formula	symmetry	functional	result
BiSn3Mg4Sr2	P-4m2	DFT (r2SCAN)	reflectance (λ = 450 nm) 59 %; reflectance (λ = 550 nm) 52 %; reflectance (λ = 633 nm) 44 %; reflectance (λ = 650 nm) 44 %
KScSe4	P4/nbm	r2SCAN + SOC	VB spin splitting 0.00 meV; linear spin-splitting coefficient for holes 0.00 eV Å; spin-splitting energy ΔE (CB) 0.00 meV; spin-splitting parameter α of the conduction band 0.00 eV Å
Ta2Ge	Pnma	DFT (r2SCAN)	mean Bader atomic volume of tantalum 16.2 Å3; mean Bader atomic volume of germanium 18.2 Å3
scheelite-type ZrGeO4	-	DFT (r2SCAN)	density of states effective mass for electrons 3.9 m₀; N_c at room temperature 1.9e+20 cm⁻³; spacing of the two lowest CBs 0.35 eV; hole mass 3.3 m₀; m_dh* 9.2 m₀; valence-band effective DOS at room temperature 7e+20 cm⁻³